Calculated properties

YScGaN3 (P3m1), +1% uniaxial strain along [1-100] | ωB97X | calculated direct band gap 7.616 eV